Calculated properties

TaN (WC-type), (11-21) twin boundary, Al on Ta site, substitutional at the most open Ta site, one solute per 0.66 nm² by DFT (r2SCAN) (remark: not checked against measurements) => solute segregation energy, referenced to a substitutional site in bulk TaN (negative values favour segregation) -1.43 eV
MgZnO2, Pmc2₁ phase, with 6.25% of Mg replaced by Sb (1.3 × 10^21 cm^-3), ordered alloy host, neutral periodic dopants, undoped r2SCAN lattice kept, Wyckoff site symmetry m, no SOC by TASK on r2SCAN geometries (remark: the same calculation in HSE06 missed its lab check; another form is close in energy, and other methods may prefer it) => rigid-band blue shift of the absorption edge of the undoped host at the same electron density 1.032 eV, rigid-band conductivity effective mass of the pure host at the same free-electron density 0.515 m0, unscreened plasma energy of the undoped host in the rigid-band approximation at the same electron concentration 1.88 eV
formation of HCO* and OH* from HCOOH* on molybdenum (110) precovered with CO at an areal density of 7.1 × 10¹⁴ cm⁻², A = 1.12 nm² by harmonic transition-state theory on RPBE//rev-vdW-DF2 (remark: the layer rearranges into a higher form than its reference, and a lower one may exist) => log10 of the site-normalized backward rate constant in s⁻¹ at unit coverages, 300 °C 2.4
interstitial In near the interface of a-SiO2 on a-InGaZnO4 (interface model 2), 3.7 Å into the amorphous SiO2 from interface 2, bonded to 4 O at charge +3, bonded to 1 O at charge +1, Fermi level at the VBM of amorphous InGaZnO4, against tetragonal In by DFT (r2SCAN) (remark: one site in one model; not checked against measurements) => formation energy of the +1 charge state -2.43 eV
hydrogen interfacial diffusion at the coincidence-lattice interface of Ir(111) against N-terminated WC-type TaN(0001), 16:13 surface unit cells, twist angle 13.9°, in-plane strain in TaN of 2.7% and 2.7% by DFT (r2SCAN) (remark: this method missed its lab check; an idealized interface) => migration activation energy Em of the H interstitial along [-101] 0.88 eV, migration activation energy Em of the H interstitial along [1-21] 0.88 eV
amorphous In-Zn mixed oxide with a molar In-to-Zn ratio of 1:1, In atom (bonded to 4 O; to 5 O without the defect; 2.51 Å from the defect) at an O vacancy (charge +2; the missing O was bonded to 4 In; nearest metals In at 1.7 Å, In at 2.5 Å, In at 2.7 Å, In at 2.7 Å and Zn at 3.5 Å) by LAK on r2SCAN geometries (remark: such values missed their lab check, which had only other elements; a learned potential made the glass; the structure isn't a minimum in HSE06; the sign means little, as η is near 1) => ¹¹⁵In quadrupolar coupling constant C_Q -156 MHz
m-ZrO2, hafnium–fluorine complex (Hf_Zr–F_O), +1 charge state, on the oxygen site with 3 zirconium neighbors between 2.05 and 2.16 Å by DFT (r2SCAN) (remark: such values missed their lab check, which had only other elements) => initial-state shift in Zr 3d core-electron binding energy (ΔCEBE) from its perfect-crystal value, for a single atom 2.8 Å from the defect center 0.35 eV, initial-state shift in Zr 3d core-electron binding energy (ΔCEBE) from its perfect-crystal value, for a single atom 3.2 Å from the defect center 0.45 eV, initial-state shift in Zr 3d core-electron binding energy (ΔCEBE) from its perfect-crystal value, for a single atom 5.3 Å from the defect center 0.22 eV
monoclinic HfO2, nitrogen–titanium complex (N_i–Ti_Hf), charge +2, spin 1/2, about C1 symmetry, nucleus: Hf with 7 O at 2.03 to 2.29 Å and 1 N at 2.93 Å, 2.93 Å from the atom with the most spin by r2SCAN on HSE06 geometries => net spin within the atom's Voronoi cell 0.007 electrons